DFT results

With TM, we obtain for monoclinic Zr₃TiMoC₅ (zirconium titanium molybdenum carbide) (Cm, #8) a D(E) averaged from about 0.4 eV below to about 0.4 eV above EF of 0.252 states/eV per atom. Calculations on the (100) face of orthorhombic HgZnTe₂ (mercury zinc telluride) (Pna2₁, #33) (3.8 Å thick layer) with vdW-DF-C09 yield an ionization potential of 5.33 eV.